Al(CH3) adsorbed on Al-terminated Al3Ta(110) precovered with 17.2 Al per nm² (1.4 nm² cell) was studied in rev-vdW-DF2 (remark: this method missed its lab check on clean surfaces), where its formation energy (against Al(s), CH4(g) and H2(g)) equals 0.49 eV and its change in adsorption energy from the clean surface (positive if weaker) equals -0.15 eV.
An O atom (bonded to 2 Si at 1.63 to 1.65 Å with an angle of 168°; 2.9 Å from the defect's centre; 1.3 Å into the amorphous SiO2 from the interface) at a regular Si-Si bond with added N (charge 0; spin moment 1 μB; 1.2 Å into the Si from the interface) in a stack of nitrided SiO2 on Si(001) was studied in r2SCAN ΔSCF on HSE06 geometries (remark: atoms' shifts narrowly missed their lab check; one small model of the interface; the mean of any spin-split line), where its core-level O 1s binding-energy shift (relative to the same atom without the defect) equals -0.23 eV.
Within HISS, Sn on In's site next to Zn on Ga's site in InGaZnO4 (P2/m) (with its cations ordered, on the In site with 6 O neighbours at a mean 2.19 Å, net spin 1 μB at charge +1 and 0 μB at charge 0) (remark: this method missed its lab check) is found to have a transition level above valence band (+1/0) of 0.89 eV and a transition level below conduction band (+1/0) of 3.15 eV.
Within HSE06 hybrid DFT, an N dangling bond (backed by two Si) with added F near the interface of Si3N4 on the polar faces of GaN (Si3N4/GaN interface #2 (N-polar, (000-1)), 1.8 Å on the amorphous Si3N4 side) (remark: one site in one model; the passivant doesn't stay bonded at the defect; the defect moves or rebonds away from this site) is found to have a net spin moment (charge state -2) of 0.00 μB, a length of the F atom's shortest bond, to Si (charge state -2) of 1.615 Å and an intrinsic atomic orbital (IAO) charge of the F atom (charge state -2) of -0.56 e.
an unsaturated bond on a Ge atom bonded to three other Ge atoms, close to the interface of SiO2 on Ge(001) (0.7 Å into the Ge from interface 1, total charge 0, reaction: Ge• + HCl → Ge-Cl + H) was studied in r2SCAN+rVV10 (remark: one path at one site in one model; the released atom ends up bonded, not free; an end point may not be fully relaxed; the reactants have a lower arrangement; not checked against measurements), where its reaction energy (final less initial state) equals -0.37 eV.
Within r2SCAN meta-GGA, an O atom (bonded to 2 In and 1 Ga; 3.19 Å from the defect) at interstitial H (charge -1; as a hydroxyl; nearest metals Ga at 2.6 Å, Ga at 2.6 Å, Ga at 2.7 Å, Ga at 2.8 Å and Ga at 3.0 Å) in amorphous In-Ga mixed oxide with a molar In-to-Ga ratio of 1:5 (remark: not checked against measurements; a learned potential made the glass; metals trap two of the electrons, and in HSE06 such forms are almost never as stable as charge +1; includes a lasting rearrangement of the glass; without the cell's charged background, about 0.2 eV higher per unit of positive charge; with the core hole its sign may differ) is found to have an initial-state O 1s binding-energy shift (relative to its element's mean in the defect-free film) of 0.17 eV and an initial-state O 1s binding-energy shift (relative to the same atom without the defect) of 0.17 eV.
polar orthorhombic (Pca21) ZrO2 with Ce on 12.5% of the cation sites ((111) thin film, in-plane biaxial strain +2%, one Zr28Ce4O64 quasirandom supercell, homogeneous ferroelectric switching with the path passing through the tetragonal polymorph) was studied in HSE06 on r2SCAN+rVV10 geometries, where its calculated band gap (at the transition state) equals 3.92 eV.
Within harmonic transition-state theory on r2SCAN+rVV10//rev-vdW-DF2, CH3CH(CH3)NCHCH* → CH3CH(CH3)N* + C2H2* on Al-terminated Ni2Al3(10-11) (remark: the same calculation in rev-vdW-DF2 missed its lab check on barriers) is found to have a log10 of the forward rate constant in s⁻¹ (200 °C) of 0.5, a log10 of the forward rate constant in s⁻¹ (300 °C) of 2.7, a log10 of the forward rate constant in s⁻¹ (400 °C) of 4.2 and a log10 of the backward rate constant in s⁻¹ (300 °C, per site at unit coverages) of -3.8.